We ran SCAN on B14C in P1, #1 and found that its net magnetic moment μ is 0.00 μB/atom.

We ran r2SCAN+U on Lu2CuNiO5 in Pmc21 and found that its net magnetic moment μ is 0.01 μB/atom.